ScAu (R-3m) by PBEsol => bulk modulus B_0 117 GPa
rock-salt BaTe (Fm-3m), +0.75% uniaxial strain along [110] by PBEsol => calculated density 5.230 g/cm³, average nearest-neighbor distance 3.473 Å, smallest first-neighbour distance of barium 3.473 Å, first-shell Ba bond distance (max.) 3.480 Å, mean lateral strain ε_lat -0.239 %; vs measured: unstrained BaTe (Fm-3m): density = 5.13 g/cm³ (298 K)